Within r2SCAN, the (110) surface of epsilon-Ti2N in P42/mnm (13.9 Å film) is found to have a work function φ of 3.60 eV.
Within HSE06, CuZn2Al in I4/mmm is found to have a computed band gap E_g of 0.00 eV.
ScGe2 in C2/c, No. 15 was studied in HISS, where its electronic density of states near the Fermi level (within about 0.4 eV) equals 0.303 states/eV per atom.
Ba4Pd3Cu in Pmm2, No. 25 was studied in r2SCAN+rVV10, where its electronic density of states near the Fermi level (within about 0.4 eV) equals 0.459 states/eV per atom.
Pt2BiTe3 in P-3m1 was studied in r2SCAN, where its electronic density of states near the Fermi level (within about 0.4 eV) equals 0.399 states/eV per atom.
Within HSE06, the (010) surface of Tl4SSe in C2/m (4.4 Å film) is found to have an electron affinity (EA) of 2.93 eV.
The neutral hydrogen interstitial in cryolite-type Na3FeF6 (40-atom simulation cell) was studied in HISS (remark: doubtful), where its computed largest eigenvalue gap in the neighborhood of the Fermi level equals 1.920 eV.
Within r2SCAN, Ir8Pd(001) surface in I4/mmm, No. 139 (film thickness 5.7 Å) (remark: doubtful) is found to have an electronic density of states near the Fermi level (within about 0.2 eV) of 1.362 states/eV per atom.
Within LDA, Sb substituting for Al in chalcopyrite CuAlS2 in I-42d (1 in 8) (remark: doubtful: it includes the strain energy of another functional's geometry) is found to have a ΔE_sub of 3.59 eV.
Within PBEsol, a neutral Au vacancy in PdAu in Pmma (32-atom cell, Au-rich) is found to have an E_form of 1.58 eV.
perovskite CdSnO3(100) surface (film thickness 11.2 Å) was studied in HSE06, where its electron affinity (EA) equals 4.81 eV.
Within r2SCAN, Fe4Ir in I4/m, No. 87 is found to have an electronic density of states near the Fermi level (within about 0.2 eV) of 0.508 states/eV per atom, a spin polarization near E_F of 10.98 % and a maximum atom-resolved spin moment of 2.795 μB.
Within r2SCAN, ZrNi2Sn(10-10) surface in P63/mmc, No. 194 (film thickness 7.3 Å) is found to have an electronic density of states near the Fermi level (within about 0.2 eV) of 0.847 states/eV per atom.
HfTiNi in Pnma, No. 62 was studied in vdW-DF-cx, where its electronic density of states near the Fermi level (within about 0.4 eV) equals 0.976 states/eV per atom.
Zr6PdTe2(10-10) surface in P-62m, No. 189 (film thickness 13.3 Å) was studied in r2SCAN+SOC, where its electronic density of states near the Fermi level (within about 0.2 eV) equals 0.985 states/eV per atom.
Within PBEsol, In2Ga3Sb5 in I-4m2, No. 119 (remark: without LO-TO splitting) is found to have a top zone-centre optical mode of 212 cm⁻¹.
Within r2SCAN, a neutral tin-on-selenium antisite (site 2 of 2) in La4SnSbSe2 in P2/m, No. 10 (32-atom simulation cell) is found to have an electronic density of states near the Fermi level (within about 0.4 eV) of 0.305 states/eV per atom.
Within SOGGA, a neutral Mo vacancy (next to 10 Si) in W2Mo2GeSi7 in P4mm (48-atom cell) is found to have an electronic density of states near the Fermi level (within about 0.4 eV) of 0.171 states/eV per atom.
Within MACE-MPA-0 (machine-learned potential), Sc4InGaON5 in Cm, No. 8 (large pair separation) is found to have a pair interaction energy (negative = attractive) of 0.298 eV.
Within r2SCAN, Al6P5Sb(100) surface in C2, No. 5 (film thickness 5.9 Å) is found to have a VBM depth below vacuum of 5.41 eV.
Au substituting for Ta in TaCr2 in Fd-3m (1 in 8) was studied in r2SCAN, where its electronic density of states near the Fermi level (within about 0.4 eV) equals 0.839 states/eV per atom.
Within r2SCAN+rVV10, a nanosheet of Sc2BiSbTe6 in Cm, No. 8 (number of layers: 1) (remark: doubtful) is found to have an electron affinity (EA) of 4.41 eV.
Within HSE06, RbKGe2H6 in Pm, No. 6 is found to have a computed band gap E_g of 3.21 eV.
Within r2SCAN+D3(BJ), an indium dopant on a tin site (site 2 of 2) in Sn4GeSe10 in P-3m1, No. 164 (sublattice concentration 1/12) is found to have a computed E_LUMO − E_HOMO of 0.000 eV.